DFT results

HgPtCl6 in C2/m, sheet, 3 layers
functional: rVV10
electron affinity: 5.78 eV

V2IrC, thin (11-20)-oriented layer, ~7 Å thick, indexed on the ordered crystal's axes, outermost Ir replaced by Ru
functional: HSE
work function: 3.94 eV

Y2Sc2GaN5 in R3m, Pb substituting for Sc (site 2 of 2), 1 in 6
functional: r2SCAN+rVV10
net spin moment of the cell: 1 μB
largest spin moment on one atom: 0.192 μB

ZrSnSSe3 in Pm, sheet, 1 layer
functional: LDA
hole mass (harmonic mean over directions): 0.250 m_e

rhombohedral CdGa4Sb4S in No. 160, (11-20) facet, slab thickness = 8.6 Å
functional: r²SCAN
ionization energy: 4.98 eV

orthorhombic NiAuSn2 in No. 59, (100) facet, slab thickness = 3.8 Å
functional: GGA-PBEsol
theoretical band gap: 0.00 eV

monoclinic Cs2Ag2TiTe4 in No. 3
functional: r²SCAN
mean electron mass: 0.75 m_e

monoclinic Y2MoWAs6 in No. 6
functional: r²SCAN
volume: 30.1 Å³/atom

Sr2MgZn in Fm-3m
functional: r2SCAN+D3(BJ)-ATM
density of states within about 0.2 eV of the Fermi level: 0.746 states/eV per atom
mean Fermi velocity: 4.974 10⁵ m/s

In3Al2As4Sb in Imm2, (010) surface, 8.5 Å film
functional: HSE
electron affinity: 3.81 eV

monoclinic NbVS4 in No. 12
functional: r2SCAN+D3(BJ)
mean distance from Nb to its 6 nearest neighbours: 2.451 Å
mean distance from V to its 6 nearest neighbours: 2.392 Å

tetragonal BaRu2BP in No. 107, neutral vacant Ba site, supercell of 25 atoms
functional: r²SCAN
remark: doubtful: the average over energy may be far from the value at the Fermi level itself, and can even change the other way
density of states within about 0.4 eV of the Fermi level: 0.386 states/eV per atom

monoclinic MgPd3P in No. 11
functional: r²SCAN
lattice constant a: 5.833 Å
lattice constant b: 3.943 Å
lattice constant c: 6.913 Å
density: 7.954 g/cm³
mean distance to the nearest neighbour: 2.364 Å
β of the conventional cell: 100.4 °

BaAg3Sn in I4mm, Cd substituting for Ag (5-fold site), 1 in 15
functional: rMS-RPBEl
remark: doubtful: it includes the strain energy of another functional's geometry
substitution energy: -0.27 eV

tetragonal Mg2Si (magnesium silicide) in No. 129, (100) facet, slab thickness = 8.3 Å
functional: r²SCAN
work function: 3.58 eV

Ta3Mo4 in R-3m, (0001) surface, 13.0 Å film
functional: r²SCAN
surface energy: 3.67 J/m2